First-principles data

Y2NiZn (Amm2) by HISS -> average DOS within approximately ±0.2 eV of the Fermi level 0.672 states/eV per atom, ⟨vF⟩ 3.526 10⁵ m/s
HfZr3Ni2 (P4mm) by AM05 -> average DOS within approximately ±0.2 eV of the Fermi level 0.887 states/eV per atom
AgAl3 (Pmmm) by HISS -> average DOS within approximately ±0.2 eV of the Fermi level 0.283 states/eV per atom
LuFeNO (P4/mmm) by DFT-PBEsol -> average DOS within approximately ±0.2 eV of the Fermi level 0.651 states/eV per atom, ⟨vF⟩ 2.605 10⁵ m/s, spin polarisation in the vicinity of the Fermi level -71.27 %, shear modulus (VRH average) 106.1 GPa, isotropic Young's modulus in the Voigt–Reuss–Hill (VRH) scheme 264.7 GPa, single-crystal elastic constant C11 280.0 GPa
MgNb2B6 (P6/mmm) by vdW-DF3-opt1 -> average DOS within approximately ±0.2 eV of the Fermi level 0.164 states/eV per atom
NiZnGa (P42/mmc) by DFT-PBEsol -> average DOS within approximately ±0.2 eV of the Fermi level 0.387 states/eV per atom, shear modulus (VRH average) 56.87 GPa, isotropic Young's modulus in the Voigt–Reuss–Hill (VRH) scheme 147.4 GPa, single-crystal elastic constant C11 224.3 GPa, single-crystal elastic constant C12 29.04 GPa, single-crystal elastic constant C13 84.25 GPa
Zr2SSeTe2 (P3m1), -1% uniaxial strain along [11-20] by vdW-DF-cx -> average DOS within approximately ±0.2 eV of the Fermi level 0.236 states/eV per atom
Cu2PbTe3 (Imm2) by DFT-r2SCAN -> average DOS within approximately ±0.2 eV of the Fermi level 0.534 states/eV per atom
NaMnSb (P4/nmm) by DFT-PBEsol (remark: not the ground state) -> average DOS within approximately ±0.2 eV of the Fermi level 0.654 states/eV per atom, spin polarisation in the vicinity of the Fermi level -29.68 %, highest spin moment of any atom 3.872 Bohr magnetons; vs expt.: ordered moment 4.08 μB (PbFCl type, for Mn, extrapolated to 0 K)
Fe3PbSi2 (P-6m2) by r2SCAN+rVV10 -> average DOS within approximately ±0.2 eV of the Fermi level 0.459 states/eV per atom, spin polarisation in the vicinity of the Fermi level 10.36 %, highest spin moment of any atom 2.459 Bohr magnetons
MgMoNi2C (P4/mmm), on the lattice of MgFeNi2C by MVS -> average DOS within approximately ±0.2 eV of the Fermi level 0.572 states/eV per atom, spin polarisation in the vicinity of the Fermi level -64.80 %, highest spin moment of any atom 0.708 Bohr magnetons
HfTe2 (P63mc), +1% biaxial strain in the (0001) plane by MS0 -> average DOS within approximately ±0.2 eV of the Fermi level 0.223 states/eV per atom
Sc3AlSi2 (Immm), +2.25% shear strain between [100] and [010] by DFT-HSE06 -> average DOS within approximately ±0.2 eV of the Fermi level 0.448 states/eV per atom, energy relative to the unstrained structure 3.152 meV/atom, tangential stress 2.401 GPa
MgYPdAu (F-43m) by DFT (LDA) -> average DOS within approximately ±0.2 eV of the Fermi level 0.537 states/eV per atom, ⟨vF⟩ 7.061 10⁵ m/s, shear modulus (VRH average) 20.66 GPa, isotropic Young's modulus in the Voigt–Reuss–Hill (VRH) scheme 58.25 GPa, single-crystal elastic constant C11 137.2 GPa, single-crystal elastic constant C12 91.97 GPa
hexagonal TiB2, -1.2% biaxial strain in the (10-10) plane by DFT-HSE06 -> average DOS within approximately ±0.2 eV of the Fermi level 0.095 states/eV per atom, energy relative to the unstrained structure 5.259 meV/atom, average in-plane normal stress (+ tensile, − compressive) -8.678 GPa
Hf4Al2CF (P-3m1) by r2SCAN+rVV10 -> average DOS within approximately ±0.2 eV of the Fermi level 0.448 states/eV per atom
Sr2MgZn (P4/mmm) by DFT-PBEsol -> average DOS within approximately ±0.2 eV of the Fermi level 0.751 states/eV per atom, ⟨vF⟩ 4.300 10⁵ m/s, shear modulus (VRH average) 14.56 GPa, isotropic Young's modulus in the Voigt–Reuss–Hill (VRH) scheme 36.31 GPa, single-crystal elastic constant C11 39.01 GPa, single-crystal elastic constant C12 15.35 GPa
D022 TaPd3 (I4/mmm) by r2SCAN+SOC -> average DOS within approximately ±0.2 eV of the Fermi level 0.337 states/eV per atom, ⟨vF⟩ 5.524 10⁵ m/s
rutile IrO2, +3% uniaxial strain along [001], other dimensions held by DFT-r2SCAN -> average DOS within approximately ±0.2 eV of the Fermi level 0.494 states/eV per atom, intraband plasma frequency ωp (isotropic average) 3.796 eV, intraband plasma frequency ωp (E ∥ ab) 4.070 eV, ħω_p,c 3.178 eV, ρ0λ averaged over transport directions 12.20 10⁻¹⁶ Ω m², basal-plane resistivity scaling figure of merit (ρ0λ) 11.04 10⁻¹⁶ Ω m²
CuGeBiTe (R3m) by DFT (LDA) -> average DOS within approximately ±0.2 eV of the Fermi level 0.185 states/eV per atom, ⟨vF⟩ 5.560 10⁵ m/s, shear modulus (VRH average) 20.66 GPa, isotropic Young's modulus in the Voigt–Reuss–Hill (VRH) scheme 55.24 GPa, single-crystal elastic constant C11 89.96 GPa, single-crystal elastic constant C12 49.52 GPa
CaF2-type CoSi2 by WC -> average DOS within approximately ±0.2 eV of the Fermi level 0.343 states/eV per atom, ⟨vF⟩ 7.490 10⁵ m/s
Ni3Ge (I4/mmm) by r2SCAN+rVV10 -> average DOS within approximately ±0.2 eV of the Fermi level 0.631 states/eV per atom, ⟨vF⟩ 3.833 10⁵ m/s
WPt3In2 (P4/mmm) by DFT-HSE06 -> average DOS within approximately ±0.2 eV of the Fermi level 0.457 states/eV per atom
Nb5Hf (C2/m), -1.5% uniaxial strain along [100] by DFT-r2SCAN -> average DOS within approximately ±0.2 eV of the Fermi level 1.385 states/eV per atom